tetragonal Al5MoTi2 (P4/mmm, no. 123), zirconium on the titanium site (Zr(Ti)) (site 2 of 2), 1 in every 8 substituted by HSE03 → average DOS within approximately ±0.4 eV of the Fermi level 0.454 states/eV per atom
fluorite-type Al2Au, iridium on the aluminum site (Ir(Al)), 1 in every 16 substituted by HSE06 → average DOS within approximately ±0.4 eV of the Fermi level 0.305 states/eV per atom
orthorhombic Pt5Rh6Ta (Cmmm, no. 65) by r²SCAN+SOC → average DOS within approximately ±0.4 eV of the Fermi level 1.075 states/eV per atom
triclinic Mo2TiWTe8 (P1, no. 1), neutral tellurium-site vacancy (V(Te)) (site 2 of 8), supercell size: 24 atoms by r2SCAN → average DOS within approximately ±0.4 eV of the Fermi level 0.204 states/eV per atom
Ti4BN2 (Cmcm), As substituting for N, 1 in 12 by HSE03 → average DOS within approximately ±0.4 eV of the Fermi level 0.350 states/eV per atom
monoclinic AgMgAuPt (P2/m, no. 10) by BEEF-vdW (remark: doubtful) → average DOS within approximately ±0.4 eV of the Fermi level 0.358 states/eV per atom
tetragonal Sn3CuPd4Sr2 (P-4m2, no. 115) by HSEsol → average DOS within approximately ±0.4 eV of the Fermi level 0.418 states/eV per atom
tetragonal Zn4HfSc3 (P4/mmm, no. 123), neutral scandium-site vacancy (V(Sc)) (site 1 of 2), supercell size: 32 atoms by BEEF-vdW → average DOS within approximately ±0.4 eV of the Fermi level 0.863 states/eV per atom
monoclinic Pt7Rh5 (C2/m, no. 12) by HSEsol → average DOS within approximately ±0.4 eV of the Fermi level 1.119 states/eV per atom
Hf3O (P6322), F substituting for O, 1 in 6 by r2SCAN → average DOS within approximately ±0.4 eV of the Fermi level 0.493 states/eV per atom
tetragonal Nb8CN4 (P4/mmm, no. 123) by HSEsol → average DOS within approximately ±0.4 eV of the Fermi level 0.439 states/eV per atom
rhombohedral Ga3Co4Ge (R3, no. 146), antimony on the germanium site (Sb(Ge)), 1 in every 4 substituted by r2SCAN → average DOS within approximately ±0.4 eV of the Fermi level 0.519 states/eV per atom, spin polarization near the Fermi level -53.62 %, largest on-site spin moment 1.156 Bohr magnetons
MgMnSn4 (Fmmm), Fe substituting for Mn, 1 in 4 by PBEsol → average DOS within approximately ±0.4 eV of the Fermi level 0.503 states/eV per atom, spin polarization near the Fermi level -8.17 %, cell spin magnetic moment 0.428 Bohr magnetons, largest on-site spin moment 1.635 Bohr magnetons
tetragonal Bi4Hf5 (I4/m, no. 87) by PBEsol → average DOS within approximately ±0.4 eV of the Fermi level 0.926 states/eV per atom
rhombohedral AlCr3Nb2 (R-3m, no. 166), neutral aluminum on the chromium site (Al(Cr)), supercell size: 24 atoms by r²SCAN+rVV10 → average DOS within approximately ±0.4 eV of the Fermi level 0.673 states/eV per atom
La5Sb3Br (P63/mcm) by HSE06 → average DOS within approximately ±0.4 eV of the Fermi level 0.576 states/eV per atom
rhombohedral SnInNi3Se2 (R-3m, no. 166), neutral tin on the indium site (Sn(In)), supercell size: 28 atoms by HSE06 → average DOS within approximately ±0.4 eV of the Fermi level 0.305 states/eV per atom
hexagonal InTi3N2 (P6_3/mmc, no. 194), neutral nitrogen-site vacancy (V(N)), supercell size: 48 atoms by v2-sregTM → average DOS within approximately ±0.4 eV of the Fermi level 0.530 states/eV per atom
monoclinic Ni2Pd2PtFe3 (Cm, no. 8) by PBEsol → average DOS within approximately ±0.4 eV of the Fermi level 0.879 states/eV per atom, spin polarization near the Fermi level -52.66 %, largest on-site spin moment 3.032 Bohr magnetons
Pd2MnTe4 (I41/amd) by LDA → average DOS within approximately ±0.4 eV of the Fermi level 0.663 states/eV per atom, spin polarization near the Fermi level -12.62 %, largest on-site spin moment 2.567 Bohr magnetons
tetragonal In3PdPt12 (P4/mmm, no. 123), cadmium on the indium site (Cd(In)) (site 1 of 2), 1 in every 6 substituted by r²SCAN+D3(BJ) → average DOS within approximately ±0.4 eV of the Fermi level 0.812 states/eV per atom
MgLaZn2In (F222) by r2SCAN → average DOS within approximately ±0.4 eV of the Fermi level 0.498 states/eV per atom
tetragonal SnCuNi2 (P4/mmm, no. 123), neutral nickel-site vacancy (V(Ni)), supercell size: 32 atoms by PBEsol → average DOS within approximately ±0.4 eV of the Fermi level 0.531 states/eV per atom
cubic SnCo2Mn (Fm-3m, no. 225), lithium on the cobalt site (Li(Co)), 25% Li doping by HSE06 → average DOS within approximately ±0.4 eV of the Fermi level 0.311 states/eV per atom, spin polarization near the Fermi level -28.43 %, cell spin magnetic moment 13.13 Bohr magnetons, largest on-site spin moment 4.135 Bohr magnetons
tetragonal Fe2LaKO6 (P4/mmm, no. 123), manganese on the iron site (Mn(Fe)), 1 in every 8 substituted by PBEsol → average DOS within approximately ±0.4 eV of the Fermi level 0.325 states/eV per atom, spin polarization near the Fermi level -19.90 %, cell spin magnetic moment 25.56 Bohr magnetons, largest on-site spin moment 2.578 Bohr magnetons
Zr2PtPdAl2 (P-6m2), Ag substituting for Pd, 1 in 6 by r²SCAN+SOC (remark: doubtful: the cells may differ in a second way, such as a distortion that only some of them made, so their differences needn't come from the stated change) → average DOS within approximately ±0.4 eV of the Fermi level 0.645 states/eV per atom
Ag2CuAl4 (R3m), Sn substituting for Al (next to 3 Ag, 6 Al and 3 Cu), 1 in 16 by PBEsol → average DOS within approximately ±0.4 eV of the Fermi level 0.338 states/eV per atom
orthorhombic PtRhY (Imma, no. 74) by optB88-vdW → average DOS within approximately ±0.4 eV of the Fermi level 0.746 states/eV per atom
trigonal In3CuAg4 (P3m1, no. 156), neutral silver-site vacancy (V(Ag)) (site 3 of 4), supercell size: 32 atoms by r2SCAN → average DOS within approximately ±0.4 eV of the Fermi level 0.288 states/eV per atom
monoclinic ordered Mg0.75Zn0.25Cu2 (Cm, no. 8) by LDA → average DOS within approximately ±0.4 eV of the Fermi level 0.356 states/eV per atom
monoclinic In2SbSe (C2/m, no. 12) by r2SCAN → average DOS within approximately ±0.4 eV of the Fermi level 0.296 states/eV per atom, Hill shear modulus 31.14 GPa, Hill-averaged Young's modulus 79.32 GPa, ν (Hill average) 0.274, speed of sound (longitudinal, polycrystalline) 3.850 km/s, transverse sound velocity vt of the polycrystalline aggregate 2.149 km/s
L12 Tl3U by r²SCAN+SOC → average DOS within approximately ±0.4 eV of the Fermi level 0.613 states/eV per atom, largest on-site spin moment 2.558 Bohr magnetons, magnitude of the largest atomic orbital magnetic moment 1.387 Bohr magnetons [measured: ordered moment = 1.6 μB (AuCu3 type, for U, neutron diffraction or Mössbauer)]